DFT results

bare Co(0001), surface Co atom (bonded to 9 Co, and to N of the adsorbate; level with the adsorbate-free surface's top heavy atom; one of 2 alike) beside reacted NF3 (split into N (on Co) and 3 × F (on Co)), coverage 1.19 per nm² / RPBE ΔSCF on r2SCAN+rVV10 geometries (remark: its lab check passed, but had no case like this; its calibration, in a metal, may not carry over; other products may be lower; about the mean of a spin-split line) / core-level Co 2p3/2 binding energy (from the Fermi level, calibrated to one measured line) 778.47 eV